DFT results

At the DFT (r2SCAN) level, rhombohedral cobalt(II) perchlorate (R3̄) shows a compression modulus of 13 GPa.
According to DFT (r2SCAN), a Siᵢ center in orthorhombic LaNi₂ZnAl₄ (Immm) has an effective volume of one added silicon atom of 24.0 Å3 and a net cell magnetic moment change ΔM for one added Si atom of 0.00 μ_B.
According to DFT (r2SCAN), monoclinic Tl₂NpF₆ (C2/c) has a compression modulus of 41 GPa.
At the r²SCAN+rVV10 level, monoclinic ScTa₂S₆ (C2/m) shows an exfoliation energy per unit area of 20.8 meV Å⁻² and an exfoliation energy excluding the vdW contribution of 4.45 meV Å⁻².
According to DFT (r2SCAN), KYRuH6 (F-43m) has a theoretical band gap of 2.6 eV.
According to DFT (r2SCAN), the (101) orthorhombic Ag₇PbCr₈Hf₈S₃₂ surface (Fmm2) has a specific surface energy of 0.6 J m⁻².
According to r²SCAN+rVV10, the (211) chalcopyrite CdSiSb₂ surface has a specific surface energy of 0.7 J m⁻².
At the r²SCAN+rVV10 level, AgBiGeTe3 (Imm2) shows a net spin moment of 0.0 μB/atom.
At the r²SCAN+D4 level, the (101̄4) anti-CdCl2-type diyttrium carbide surface shows a specific surface energy of 1.0 J m⁻².
According to r²SCAN+rVV10, Tb2NiBi4 (P-4m2) has a compression modulus of 70 GPa.
At the DFT (r2SCAN) level, the (010) monoclinic Cu₂CdSiTe₃Se surface (Cm) (remark: on (010), next to Cu) shows a DFT-r2SCAN reaction barrier for H₂ dissociation from the adsorbed molecular precursor of 0.61 eV, a kinetic barrier to dissociative adsorption of H₂ gas with the r2SCAN meta-GGA of 0.54 eV and an E_TS(H₂ dissociation, r²SCAN) of 0.54 eV.
At the the study of a defect (r²SCAN, against HSE06's band edges) level, interstitial Cu in orthorhombic CaZrO3 (Pnma) shows an E_form (mid-gap Fermi level, growth conditions favoring the defect) of 2.65 eV and a formation energy of the interstitial with the Fermi level at midgap, referenced to the pure element of 2.65 eV.